Simulation summary

Q: What does r2SCAN+rVV10 give for a η2-CuAl(201) slab [C2/m]?
A: The surface energy is 1.77 J/m2.

Task: estimate the r2SCAN+rVV10 result for a monoclinic Ag16AuSn7Te8S16(10-1) slab [Cm].
Answer: surface energy 0.39 J/m2

Task: estimate the r2SCAN meta-GGA result for an orthorhombic Sr2Rh3As3(017) slab [Immm] (remark: perhaps lowered by a distortion).
Answer: surface energy 0.86 J/m2

Q: What does r2SCAN meta-GGA give for an orthorhombic ZrTiIr(112) slab [Pnma]?
A: The surface energy is 2.06 J/m2.